freestanding (111)-oriented ZrO2 thin film 6 cation layers thick, cut from the ferroelectric orthorhombic Pca2_1 phase, polar c axis, OH⁻ groups added to the positive face and H⁺ ions to the negative face, 1 of each per 46 Å² surface cell by r2SCAN+rVV10 (remark: not checked against measurements) -> mean d(M–O_2c) at the P⁻ surface 2.01 angstrom, avg. O Bader charge (bound to 2 cations, negative polar face) -1.28 e, mean d(M–O_3c) at the P⁻ surface 2.16 angstrom, avg. O Bader charge (bound to 3 cations, negative polar face) -1.34 e, mean d(M–O_4c) at the P⁻ surface 2.19 angstrom, avg. O Bader charge (bound to 4 cations, negative polar face) -1.34 e